Calculated properties

optB88-vdW run on cubic BaTiO3 (space group Pm-3m), pressure: 4 GPa finished: me* = 0.57 m_e; vs experiment: BaTiO3 (phase not stated) at ambient pressure: electron mass 10 m_e (smallest effective mass, slightly oxygen-deficient)
MS2 run on hafnium nitride (HfN) (space group P-62m) finished: electronic DOS in a window of about ±0.2 eV centered on the Fermi energy = 0.586 states/eV per atom